DFT results

At the r²SCAN+SOC level, neutral H(i) in InLa2Pd4Si3 (P-4m2, No. 115) (30-atom cell) shows a DOS near E_F (about ±0.4 eV) of 0.498 states/eV per atom. According to DFT (PBEsol), Mn(Ti) (3-fold site) in C5Ti8 (R-3m, No. 166) (1 in 16) has a DOS near E_F (about ±0.4 eV) of 0.494 states/eV per atom, a near-E_F spin polarization of 2.94 %, a cell spin magnetic moment of 1.136 μ_B and a highest spin magnetic moment among all atomic sites of 1.301 μ_B. At the vdW-DF3-opt1 level, MoRh6Ge (P4/mmm) shows a DOS near E_F (about ±0.4 eV) of 0.706 states/eV per atom. At the hybrid DFT (HSE06) level, Ga(Pt) (site 2 of 3) in Pt5Zn (P4/mmm, No. 123) (1 in 20) shows a DOS near E_F (about ±0.4 eV) of 0.669 states/eV per atom. At the HSE03 level, neutral O(i) in MoW (R3, No. 146) (32-atom cell) shows a DOS near E_F (about ±0.4 eV) of 0.440 states/eV per atom. According to r²SCAN+D3(BJ)-ATM, neutral V(Mo) (site 1 of 5) in CMo5N7Nb3 (Pm, No. 6) (32-atom cell) has a DOS near E_F (about ±0.4 eV) of 0.378 states/eV per atom. According to DFT (PBEsol), Au(Ru) (site 4 of 4) in RhRu4 (P-3m1, No. 164) (4.17% Au) has a DOS near E_F (about ±0.4 eV) of 0.920 states/eV per atom. According to HISS, In(Sn) in Al3La3RhSn2 (P31m, No. 157) (1 in 6) has a DOS near E_F (about ±0.4 eV) of 0.286 states/eV per atom. According to SOGGA, MnIr3 (I4/mmm) has a DOS near E_F (about ±0.4 eV) of 0.933 states/eV per atom and a highest spin magnetic moment among all atomic sites of 2.693 μ_B. According to DFT (PBEsol), Cu3Al (Pmmn) has a DOS near E_F (about ±0.4 eV) of 0.301 states/eV per atom. At the DFT (PBEsol) level, neutral V(Rh) in GeRh2SiSr (I4mm, No. 107) (25-atom cell) shows a DOS near E_F (about ±0.4 eV) of 0.377 states/eV per atom. At the vdW-DF-cx level, neutral V(Zr) in ScSiZr (P4/nmm, No. 129) (24-atom cell) shows a DOS near E_F (about ±0.4 eV) of 0.934 states/eV per atom. According to optB86b-vdW, neutral Pt(Al) (next to 6 Al, 6 Ni and 2 Pt) in Al6Ni5Pt (Pmmm, No. 47) (24-atom cell) has a DOS near E_F (about ±0.4 eV) of 0.463 states/eV per atom. At the HSE03 level, a neutral Ta interstitial in Ba3Sc2TaO9 (P-3m1) (30-atom cell) shows a DOS near E_F (about ±0.4 eV) of 0.065 states/eV per atom. At the SCAN+rVV10 level, Mn5FeGe3 (P63/mcm) shows a DOS near E_F (about ±0.4 eV) of 0.596 states/eV per atom, a near-E_F spin polarization of -43.23 % and a highest spin magnetic moment among all atomic sites of 3.469 μ_B. According to DFT (LDA), Hf3ZrFe4Cu2 (P1) has a DOS near E_F (about ±0.4 eV) of 1.086 states/eV per atom. According to DFT (LDA), ZrTiAs2Te2 (Imm2) has a DOS near E_F (about ±0.4 eV) of 0.236 states/eV per atom. At the r²SCAN+SOC level, Co2ZrSi2 (I4/mmm) shows a DOS near E_F (about ±0.4 eV) of 0.491 states/eV per atom. According to r²SCAN-L, HfTi4Se8Te2 (P-3m1) has a DOS near E_F (about ±0.4 eV) of 0.409 states/eV per atom. According to WC, GaInLa (P-62m, No. 189) has a DOS near E_F (about ±0.4 eV) of 0.600 states/eV per atom. According to DFT (LDA), Ca6ClN15Ta6W2 (R3m, No. 160) has a DOS near E_F (about ±0.4 eV) of 0.381 states/eV per atom. At the DFT (r2SCAN) level, neutral Sb(Se) in Cu3SbSe4 (P-43m, No. 215) (32-atom cell) shows a DOS near E_F (about ±0.4 eV) of 0.408 states/eV per atom. According to DFT (PBEsol), SbP5 (P21/m) has a DOS near E_F (about ±0.4 eV) of 0.150 states/eV per atom, a Voigt–Reuss–Hill shear modulus of 29.28 GPa, a VRH Young's modulus of 73.38 GPa, a ν (Hill average) of 0.253, a longitudinal sound velocity v_l (polycrystalline) of 4.832 km/s and a transverse elastic wave velocity in the polycrystal of 2.778 km/s. At the rVV10 level, Ta(Hf) (next to 6 Te) in Hf2SeTe5Zr (P3m1, No. 156) (1 in 8) shows a DOS near E_F (about ±0.4 eV) of 0.320 states/eV per atom. According to DFT (r2SCAN), neutral N(C) in CHf2N3Zr2 (R-3m, No. 166) (32-atom cell) has a DOS near E_F (about ±0.4 eV) of 0.284 states/eV per atom. At the TM level, In4NbRh6Ti (I4/mmm, No. 139) shows a DOS near E_F (about ±0.4 eV) of 0.751 states/eV per atom and a ΔH_mix relative to TiRh3In2 (P4/mmm) and NbRh3In2 (P4/mmm) of 24.75 meV per atom. According to DFT (r2SCAN), Au(Pd) in GaPdY2 (P2_1/m, No. 11) (1 in 8) has a DOS near E_F (about ±0.4 eV) of 0.621 states/eV per atom. According to hybrid DFT (HSE06), Ga4IrPd3Y2 (P-4m2, No. 115) has a DOS near E_F (about ±0.4 eV) of 0.449 states/eV per atom. According to DFT (r2SCAN), Si substituting for Ge in Mn3Ge (P63/mmc) (1 in 6) has a DOS near E_F (about ±0.4 eV) of 0.641 states/eV per atom, a near-E_F spin polarization of -24.20 %, a cell spin magnetic moment of 59.85 μ_B and a highest spin magnetic moment among all atomic sites of 3.458 μ_B. According to AM05, C substituting for N (site 1 of 4) in Ta3Nb5N8 (P-6m2) (12.5% C) has a DOS near E_F (about ±0.4 eV) of 0.246 states/eV per atom. At the optPBE-vdW level, ScMn3Ni8 (P3m1) shows a DOS near E_F (about ±0.4 eV) of 0.938 states/eV per atom, a near-E_F spin polarization of -34.82 % and a highest spin magnetic moment among all atomic sites of 3.642 μ_B. According to r²SCAN+rVV10, neutral V(Co) (site 1 of 3) in Co3Ni5 (Pmm2, No. 25) (32-atom cell) has a DOS near E_F (about ±0.4 eV) of 1.051 states/eV per atom, a near-E_F spin polarization of -73.55 % and a highest spin magnetic moment among all atomic sites of 2.046 μ_B.